First-principles data

AlH(CH3)2Cl* + TiCl3* -> Al(CH3)2Cl* + TiHCl3* on γ-TiAl(110) with Al termination | harmonic transition-state theory on rev-vdW-DF2 (remark: this method missed its lab check on barriers; a bond is so stretched that an adsorbate may be little more than its pieces; the barrier may be far too high, as the path may not begin at the reactant's lowest pose; the path may not begin at the reactant's pose; no saddle, as the path falls straight to the products) | log10 k_fwd (s⁻¹ per site, unit coverages) at 200 °C: 7.0 | log10 k_fwd (s⁻¹ per site, unit coverages) at 300 °C: 8.0 | log10 k_fwd (s⁻¹ per site, unit coverages) at 400 °C: 8.7
HfO2:Al (Pca2₁, 6.25% cation-site substitution, 1.56% of O sites vacant for charge balance), (111) film, -2% biaxial strain, Hf30Al2O63 SQS cell, homogeneous polarization switching with polar and spacer layers interchanged | DFT (LDA) (remark: not checked against measurements; the polar phase is strongly distorted) | total energy change on polarization reversal with the dopant configuration frozen: 16.4 meV per formula unit | switched charge density along c divided by two (P_s): 39.7 μC cm⁻²
elementary step *Al(acac) → *Al + *acac over Rh(211), acac: acetylacetonate | r2SCAN+rVV10//rev-vdW-DF2 (remark: this method puts whole depositions too far uphill; the slab's lower magnetic state isn't used) | surface reaction energy ΔE, each adsorbate in its own cell: 0.83 eV
fluorinated α-phase Al2O3(0001) with 10.2 F per square nanometre, reaction Al* + 3 F* + 3 Sn(acac)2(g) → Al vacancy + Al(acac)3(g) + 3 SnF(acac)(g) at a top Al atom (originally bonded to 3 F and 3 O), rebuilt surface, 1.37 nm² simulation cell | RPBE//r2SCAN+rVV10 (remark: r2SCAN+rVV10 missed its lab check on which materials etch; the starting site has a lower form; the surface has many rebuilt forms, and lower ones may exist) | overall ΔE per removed atom: 0.94 eV
Si(SiH3)F2-SiH3 + OH⁻ + N(CH3)4⁺ (aqueous Si–Si cleavage, Si cluster model), 3 additional explicit water molecules, 1 M preassociated etchant, associative pathway | PBE0-D3(BJ)/SMD//B3LYP-D4 (remark: this method missed its lab check; in ωB97M-V/SMD it lies below a neighboring minimum, so is no barrier from that side) | ΔG(separated reactants → TS1) for Si-O formation with 2 H transfers at 25 °C: 21.3 kJ mol⁻¹
pristine RuAl(110), Cl atom (bonded to Al and 2 Ru of the surface) of reacted TaCl5 (split into Cl4Ta (on Al and Ru) and Cl (on Al and Ru)), θ = 1.00 nm⁻² | r2SCAN ΔSCF on r2SCAN+rVV10 geometries (remark: not checked against measurements; other products may be lower) | core-level shift (CLS) of Cl 2p3/2, after addition of the surface's pre-adsorption work function, with respect to the mean over the distinct Cl atoms bound to Ta in the free TaCl5 molecule: -2.33 eV | initial-state part of the Cl 2p3/2 shift (relative to Cl bonded to Ta in gaseous TaCl5, the mean over its unlike such atoms, after adding the adsorbate-free surface's work function): 0.33 eV | final-state (screening) part of the Cl 2p3/2 shift (relative to Cl bonded to Ta in gaseous TaCl5, the mean over its unlike such atoms, after adding the adsorbate-free surface's work function): -2.66 eV
gas-phase unimolecular decomposition of the CrCl4 cation to CrCl3 + Cl⁺ | ωB97M-V//ωB97X-D3(BJ) (remark: not checked against measurements; unsure, as CCSD(T) disagrees) | 0 K dissociation energy: 4.65 eV
tetragonal BaTiO3 in P4mm, Ni on Ba's site | DFT-r2SCAN (remark: the perfect host is probably unstable at 0 K) | shortest Ni–O separation, defect charge +2: 1.79 Å | displacement of Ni from the lattice site in charge state +2: 1.46 Å | shortest Ni–O separation, defect charge +1: 1.80 Å | displacement of Ni from the lattice site in charge state +1: 1.45 Å | shortest Ni–O separation, defect charge -1: 2.01 Å | displacement of Ni from the lattice site in charge state -1: 1.50 Å
cobalt (Co) in No. 225, diffusion of interstitial N, ferromagnetic, 1 bar N2, assuming a dilute solution and no compound formation | PBEsol + harmonic transition-state theory on rescaled RPBE geometries and vibrations (remark: the same calculation in RPBE missed its lab check on diffusivities) | log10 permeability in atoms/(m·s) at 400 °C: 7.7 | log10 permeability in atoms/(m·s) at 800 °C: 11.7
a-Si2N2O with mixed termination (1.7 NH2 + 3.4 OH + 3.4 NH per nm²), reaction AsH3 → AsH2* + H* (with the H going to the surface's N or O, opening one of the surface's Si-N bonds), 1.18 nm² supercell | HSE06-D3(BJ)//r2SCAN+rVV10 (remark: not checked against measurements; its edge-sharing tetrahedra may be unusually reactive; one patch of a glass that a learned potential made; the slab has a lower form) | reaction energy to the adsorbed products relative to the separated reactants (annealed surface): -0.26 eV
unsupported (101) nanosheet comprising 4 cationic layers of orthorhombic Pca21-HfO2, P ∥ c, OH⁻(ads) on the P+ face and H⁺(ads) on the P− face, 1 of each per 36 Å² cell | one-shot HSE06 on r2SCAN+rVV10 orbitals and geometries (remark: not checked against measurements; sensitive to the arrangement of H; the k-mesh can miss a band edge) | ionization energy (IE) of the surface toward which the polarization points: 6.90 eV | ionization energy of the negative polar surface: 7.03 eV | EA (positive polar face): 1.37 eV | EA (negative polar face): 1.50 eV | calculated energy band gap (counting any surface states): 5.53 eV
aqueous-phase Si–N bond scission by F⁻/NH4⁺ in the SiN_x model cluster Si(NH2)2F-NHSiH3, 3 additional explicit water molecules, 1 M preassociated etchant, associative pathway | ωB97M-V/SMD//B3LYP-D4 (remark: this method missed its lab check) | ΔE_el(separated reactants → reactant complex): -41.7 kJ mol⁻¹ | electronic energy change from the separated reactants to the first transition state (forming the Si-F bond): -26.5 kJ mol⁻¹ | ΔE_el (separated reactants → INT1 adduct): -71.0 kJ mol⁻¹ | electronic energy ΔE of the second TS (transfer of H) measured from the separated reactants: -31.4 kJ mol⁻¹ | ΔE_el(separated reactants → adduct IM2): -46.1 kJ mol⁻¹ | ΔE(TS3, Si–N cleavage) relative to isolated reactants: -27.3 kJ mol⁻¹